* magnesium sulfate (MgSO₄) in Cmcm: RPA@r2SCAN formation energy -2.15 eV per atom; vs experiment: formation enthalpy = -1284.9 kJ/mol, or -2.2195 eV/atom (298 K)
* zinc tantalate (ZnTa₂O₆) in C2/m, fixed CdTa₂O₆ cell: r2SCAN+D3(BJ) (remark: without LO-TO splitting) highest zone-center phonon 849 cm⁻¹
* Mg₂SSe in P4̄m2: DFT (r2SCAN) density 2.725 g/cm³, mean distance to the nearest neighbour 2.488 Å, lattice constant a 4.100 Å, lattice constant c 5.787 Å, shortest distance from Mg to another atom 2.467 Å
* ScZr₄Al in Cmmm: DFT (LDA) density of states within about 0.2 eV of the Fermi level 1.296 states/eV per atom
* SrCaCl₂Br₂ in P1̄: RS-DDH theoretical band gap 7.57 eV
* Ti2VSi6 in C222: DFT (PBEsol) lowest optical phonon at the zone centre (negative if imaginary) 129.8 cm⁻¹, electron-phonon coupling constant λ 0.227, electrons' mean free path at 300 K 14.18 nm
* AgAl₄ in R3̄m: optPBE-vdW density of states within about 0.2 eV of the Fermi level 0.366 states/eV per atom
* Sr₂AgZn in P4/mmm: MACE-MPA-0 (machine-learned potential) formation energy -0.23 eV per atom
* RuPt₄ in R3̄m: rMS-RPBEl theoretical band gap 0.00 eV
* AlSiCN in P3m1, +1.2% equibiaxial strain in (0001): DFT (LDA) static dielectric constant 10.0
* Cu₅Ge in Cmmm, fixed Cu₅Si cell: r2SCAN+D3(BJ)-ATM theoretical band gap 0.00 eV
* ScPdCoIn in F-43m: GAM elastic Debye temperature 357.6 K
* LuPd₂Sn in Fm3̄m: DFT (PBEsol) density of states within about 0.2 eV of the Fermi level 0.436 states/eV per atom, mean Fermi velocity 5.725 10⁵ m/s, Drude plasma energy (mean over directions) 4.734 eV, resistivity times mean free path, ρλ (mean over directions) 13.90 10⁻¹⁶ Ω m²
* CsK₃H₄ in I4/mmm, +0.8% equibiaxial strain in (001): DFT (PBEsol) volume 24.9 Å³ per atom
* NbTaC in P2₁/m: SevenNet-0 (machine-learned potential) formation energy -0.59 eV per atom
* aluminum arsenide (AlAs), +1.2% shear, axes [001] and [110]: GFN1-xTB (tight binding) energy relative to the unstrained cell 0.361 meV/atom, shear stress 0.453 GPa